| crystal | space group | case | functional | remark | result |
|---|---|---|---|---|---|
| clean W(110) | - | Mo(C6H6)2 adsorbed on a full inhibitor layer of (dimethylamino)trimethylsilane (bound by SiMe3(NMe2) → SiC5H14N* + ½ H2; 2.0 per nm²), 1.48 nm² cell | r²SCAN+rVV10 | it binds more strongly between the inhibitors; the adsorbed precursor has a lower state, perhaps behind a barrier | minimum distance between hydrogen atoms of the molecule and hydrogen atoms of the inhibitors 2.25 angstrom; precursor Mo height relative to the top of the undisturbed layer (highest heavy atom) 2.7 angstrom; net Bader charge on the adsorbed molecule 0.01 e |
| WOCl2 + O⁻ channel of DEA to gaseous WO2Cl2 | - | - | r²SCAN-D4//ωB97X-D3(BJ) | not checked against measurements; a ground state's spin is unsure | thermochemical threshold at 0 K 5.84 eV |
| P21/c ZrO2 with 6.25% of the cations replaced by Si | - | clamped to the polar phase's (111) plane at -1% biaxial strain, in its own lowest orientation, one quasi-random Zr30Si2O64 cell | r2SCAN meta-GGA | not checked against measurements; the monoclinic phase is strongly distorted | average ion-clamped dielectric constant ε_∞ 4.74 |
| CsHg2 | Imma | r2SCAN structure, axes a < b < c | PBEsol + Boltzmann transport with a constant relaxation time | the same calculation in r2SCAN missed its lab check on Hall coefficients for a constant mean free path; a component's sign depends on the scattering that is assumed | ordinary low-field Hall coefficient R_H for B ∥ a at 295 K (negative for electrons) -7.58 ×10⁻¹⁰ m³/C; ordinary low-field Hall coefficient R_H for B ∥ b at 295 K (negative for electrons) -7.42 ×10⁻¹⁰ m³/C; normal Hall coefficient at 295 K in a weak magnetic field parallel to c (negative for n-type conduction) -3.12 ×10⁻¹⁰ m³/C; directional mean of the ordinary Hall coefficient for ω_cτ ≪ 1 at 295 K (R_H < 0 for electrons) -6.04 ×10⁻¹⁰ m³/C |
| loss of H⁺ from [AuCl(H2O)3]²⁺ to form [AuCl(OH)(H2O)2]⁺ in aqueous solution | - | - | r²SCAN-D4/SMD//B3LYP-D4 with no outer waters and a literature proton hydration energy | the same calculation in ωB97M-V/SMD missed its lab check; the method's mean absolute error on like measurements is 4.0 log units | pK_a at 25 °C -15.6 |
| 2×1-reconstructed Si0.5Ge0.5(100) surface, one H per dimer atom | - | etch step (*Ge)SiH3 + H(g) → *Ge• + SiH4(g) (H• breaking the last Si-Ge back bond, from the Si side; once the site has reacted with 2 H2), at a site where one Si atom starts bonded to H at 1.48, H at 1.48, H at 1.49, Ge at 2.39 Å, 1.22 nm² cell | rev-vdW-DF2//r²SCAN+rVV10 | r2SCAN+rVV10 missed its lab check on barriers; its electronic state is in doubt; no saddle was found; one random arrangement of the alloy; semilocal DFT tends to lower or remove radicals' barriers | effective activation energy E_a,eff (largest uphill climb from any state to a later one, desorption included) 0.25 eV |
| amorphous Al2O3 sandwiched between Mo(110) electrodes with 6.2 additional O atoms/nm² | - | model's 7 Mo atoms bonded to six Mo and two O in the electrode in a stack | PBEsol on r²SCAN geometries | atoms' shifts narrowly missed their lab check; one small model of the interface; the stack has a lower, rebuilt form | mean initial-state Mo 3d binding energy shift relative to the electrode-interior average 0.33 eV; lowest initial-state Mo 3d chemical shift referenced to the mean peak position inside the electrode 0.16 eV; highest initial-state Mo 3d chemical shift referenced to the mean peak position inside the electrode 0.44 eV |
| amorphous InGaZnO4 of low density (5.24 g/cm³) | - | Ga atom (bonded to 4 O; 2.60 Å from the defect) at an O vacancy (charge +2; the missing O was bonded to 2 Ga and 2 Zn; nearest metals Zn at 1.8 Å, Zn at 2.5 Å, Ga at 2.5 Å, Ga at 2.6 Å and Zn at 3.5 Å) | r2SCAN meta-GGA | not checked against measurements; a learned potential made the glass; includes a lasting rearrangement of the glass; without the cell's charged background, about 0.2 eV higher per unit of positive charge; with the core hole its sign may differ | initial-state Ga 1s core-level shift (CLS) from the mean Ga binding energy in the defect-free film -0.31 eV; initial-state Ga 1s core-level shift (CLS) from the same atom's binding energy in the pristine structure -0.45 eV |
| the reaction CHOH* → CH* + OH* on Al/Co-terminated CoAl(110) | - | - | optB88-vdW//rev-vdW-DF2 | not checked against measurements | ΔE_rxn (species adsorbed separately) -1.24 eV |
| gas-phase reaction GeH2(py) → GeH2 + pyridine | - | py: pyridine | ωB97M(2)//PBE0-D3(BJ) | not checked against measurements | bond dissociation energy at 298 K (as an enthalpy) 108.4 kJ/mol |
| OH-terminated α-Al2O3(0001) with a bridging-OH coverage of 15.3 per nm² | - | reaction O-H* + O-SiHCl2* → (O)2SiHCl* + HCl (later ligand exchange; following O-H* + SiHCl3 → O-SiHCl2* + HCl; the grafted Si is bonded to one O of the surface), 1.37 nm² cell | transition-state theory on rev-vdW-DF2//r²SCAN+rVV10 | r2SCAN+rVV10 missed its lab check on barriers; the products lie above the transition state | base-10 logarithm of the barrier-crossing rate constant in s⁻¹ at 100 °C 6.8; base-10 logarithm of the barrier-crossing rate constant in s⁻¹ at 200 °C 8.0; base-10 logarithm of the barrier-crossing rate constant in s⁻¹ at 300 °C 8.7; base-10 logarithm of the barrier-crossing rate constant in s⁻¹ at 400 °C 9.3 |
| NaZn4Sb3 | P63/mmc | r2SCAN structure | HSE06 hybrid DFT | its Fermi surface is small, so slight doping could change this greatly; it has a gap, or nearly one, in some functional, so may be no metal | mean Fermi velocity v_F 4.63 ×10⁵ m/s |
| Ca-substituted perovskite SrTiO3 (4 Ca on Sr sites per 8 formula units) | - | one quasi-random cell, (111) film at 0% biaxial strain, space group P1, pseudocubic axes a ≤ b ≤ c, single domain at 0 K and fixed strain | r²SCAN+rVV10 with PBEsol's Born charges and ε∞ | this method missed its lab check; the perovskite cell's tilts and polarity may come from its cation order; the cell is polar, so this may be a frozen ferroelectric's response; omits the quantum motion that keeps real SrTiO3 non-polar | out-of-plane dielectric constant between fields of ±1 MV/cm 147; change in out-of-plane polarization from 0 to 1 MV/cm, for the stiffer sign of the field 10.63 μC/cm2; energy density ∫E dP on charging to 1 MV/cm in the stiffer of the two out-of-plane directions 4.43 J/cm³ |
| MoSi2 | I4/mmm | freestanding (110) thin film (t = 0.91 nm), 4 atomic layers | RPBE on rescaled r²SCAN geometries | not checked against measurements | energy per atom relative to the bulk crystal at 0 K 0.377 eV atom⁻¹; effective surface energy γ_eff at 0 K (excess energy per nominal area) 2.01 J m⁻² |
| α-quartz SiO2 | P3221 | Sn on Si's site next to interstitial O, charge +2, spin 1, about C1 symmetry, nucleus: O with 1 Si at 1.62 Å and 1 Sn at 1.94 Å, 2.61 Å from the atom with the most spin | HSE06 hybrid DFT | - | local p-channel spin population (PAW-sphere projection) 0.019 electrons |
| gas-phase dissociation SiCl3(NMe2) → SiCl2(NMe2) + Cl | - | - | ωB97M-V//ωB97X-D3(BJ) | not checked against measurements | D_0 4.81 eV |
| H-doped perovskite SrTiO3 (2 interstitial H, 1 Sr-site vacancy in 4 formula units) | - | lowest arrangement found, stress-free, space group Cm, pseudocubic axes a ≤ b ≤ c, single domain at 0 K and fixed strain | DFT (PBEsol) | the same calculation in r2SCAN+rVV10 missed its lab check; functionals disagree over twofold along one direction; the cell is polar, so this may be a frozen ferroelectric's response; omits the quantum motion that keeps real SrTiO3 non-polar | average static dielectric constant 51.7; static dielectric constant along a 33.6; static κ along the b axis 87.9; ε_c(0) 33.5 |
| interstitial Ni inside the layer in free-standing monolayer GaSe | - | - | r²SCAN+rVV10 with spin–orbit coupling | such values missed their lab check | (-/2-) defect level above the top of the valence band 3.19 eV; (-/2-) defect level below the bottom of the conduction band -0.62 eV; position of the -1/-2 defect transition level relative to E_vac -2.87 eV |
| hydrolytic cleavage of the silicon–nitrogen bond of the SiCN model compound Si(CH3)(OH)2-NHSiH3 by H3O⁺ in aqueous acid | - | 3 further explicit waters, etchant at 1 mol/L, associative path | LC-ωPBE-D3(BJ)/SMD//B3LYP-D4 | this method missed its lab check; the change with temperature is unreliable; ωB97M-V's Si-N barriers are far below those from measured etch rates | log₁₀(k_TST/s⁻¹) per bond (80 °C, [etchant] = 1 M) 4.6; log₁₀(k_TST/s⁻¹) per bond (160 °C, [etchant] = 1 M) 4.2 |
| gas-phase ion-pair formation e⁻ + MoO2Cl2(NHMe2) → MoO2Cl(NHMe2)⁺ + Cl⁻ + e⁻ | - | - | r²SCAN-D4//ωB97X-D3(BJ) | not checked against measurements | thermochemical threshold at 0 K 7.00 eV |
| reaction C2* → 2 C* on Al/Sc-terminated Al3Sc(111) precovered with 13.8 Al per nm² | - | 1.16 nm² cell | rev-vdW-DF2 | not checked against measurements | ΔE_rxn (species adsorbed separately) -0.96 eV |
| TiSi2 | Fddd | diffusion of interstitial C, with a the shortest axis and c the longest, in the fastest direction, along [100], under 1 bar each of CH4 and H2, as if the solution stayed dilute and no compound formed | RPBE + harmonic transition-state theory on rescaled r²SCAN geometries and vibrations | not checked against measurements | log10 permeability in atoms/(m·s) at 100 °C -25.3; log10 permeability in atoms/(m·s) at 400 °C -1.7; log10 permeability in atoms/(m·s) at 800 °C 9.5 |
| Al(CH3)2Cl/Mo(111) | - | - | detailed balance with unit sticking on optB88-vdW//rev-vdW-DF2 | the same calculation in rev-vdW-DF2 missed its lab check on binding energies | log10 of the rate constant for desorption in s⁻¹ at 200 °C -14.4; log10 of the rate constant for desorption in s⁻¹ at 300 °C -8.6; log10 of the rate constant for desorption in s⁻¹ at 400 °C -4.7 |
| gaseous S(OH) | - | - | ωB97M-V//PBE0-D3(BJ) | - | multiplicity of the most stable spin state 2 |
| gaseous Ge(OEt)2 | - | name: diethoxogermanium | binary-encounter-Bethe (BEB) theory on Hartree-Fock orbitals with an ωB97M-V threshold | not checked against measurements | total cross section for ionization by electron impact at 10 eV 0.0698 Å²; total cross section for ionization by electron impact at 12 eV 0.424 Å²; total cross section for ionization by electron impact at 15 eV 1.72 Å²; total cross section for ionization by electron impact at 20 eV 5.13 Å²; total cross section for ionization by electron impact at 30 eV 10.5 Å²; total cross section for ionization by electron impact at 50 eV 15.3 Å² |
| GaAs | F-43m | N replacing As at the coherent twin interface with (111) twin plane, a rotation twin, charge 0 | HSE06 on r²SCAN geometries (VASP) | not checked against measurements | E_seg at the site nearest the fault plane, negative for binding 0.005 eV; E_seg at the most stable site near the fault, negative for binding 0.004 eV |
| a free-standing (001) film of 6 cation layers cut from polar orthorhombic (Pca21) Hf0.5Zr0.5O2 | - | polar axis c, Hf and Zr in alternate planes, 1×2 cell, with 3 × (F⁻ added on the positive face and O replaced by F on the negative face) per 53 Å² cell | r²SCAN+rVV10 | not checked against measurements; it may have no barrier to the lower form; only metastable | mean nearest-neighbor cation–anion distance in cation layer 1 from the polarization's positive face 2.079 angstrom; mean nearest-neighbor cation–anion distance in cation layer 2 from the polarization's positive face 2.141 angstrom; mean nearest-neighbor cation–anion distance in cation layer 3 from the polarization's positive face 2.139 angstrom; mean nearest-neighbor cation–anion distance in cation layer 4 from the polarization's positive face 2.139 angstrom; mean nearest-neighbor cation–anion distance in cation layer 5 from the polarization's positive face 2.138 angstrom; mean nearest-neighbor cation–anion distance in cation layer 6 from the polarization's positive face 2.085 angstrom |
| gaseous CCl4 | - | name: carbon tetrachloride | binary-encounter-Bethe (BEB) theory on Hartree-Fock orbitals with an ωB97M-V threshold | not checked against measurements | total cross section for ionization by electron impact at 100 eV 13.3 Å²; total cross section for ionization by electron impact at 200 eV 10.4 Å²; total cross section for ionization by electron impact at 500 eV 6.01 Å²; total cross section for ionization by electron impact at 1000 eV 3.61 Å² |
| adlayer of dmpd on Ru(0001) | - | 1.59 nm² cell, dmpd: 2,4-dimethylpentadienyl | rev-vdW-DF2 | lies above a mixture of thinner and denser layers in rev-vdW-DF2 | work function Φ at 3.1 nm⁻² 3.57 eV; layer-averaged Bader charge of the adsorbates at a surface density of 3.1 nm⁻² -0.59 e |
| HfO2 in the antipolar Pbca structure with a cation-site Ti doping level of 6.25% | - | clamped to the polar phase's (111) plane at 0% biaxial strain, in its own lowest orientation, one quasi-random Hf30Ti2O64 cell | r²SCAN+rVV10 | - | CN_eff(Ti) 6.4; average bond length of Ti 2.045 angstrom; CN_eff(Hf) 6.9; average bond length of Hf 2.134 angstrom; CN_eff(O) 3.4; average bond length of O 2.125 angstrom |
| rutile GeO2 | P42/mnm | Y on Ge's site, in its lowest form at each charge | HSE06 hybrid DFT | not checked against measurements | (+/0) defect level above the top of the valence band 0.11 eV; pressure derivative of the (+1/0) level position above the valence-band maximum -5 meV/GPa; pressure coefficient of the depth of the (+1/0) charge transition level below the conduction band edge 58 meV/GPa |
| polar orthorhombic (Pca21) Hf0.5Zr0.5O2 with B on 12.5% of the cation sites and compensating vacancies on 3.12% of the O sites | - | stress-free, one quasi-random Hf14Zr14B4O62 cell, uniform polarization reversal with oxygen crossing the cation planes, through Pbcm | HSE06 on r²SCAN+rVV10 geometries | - | calculated band gap (at the transition state) 4.95 eV |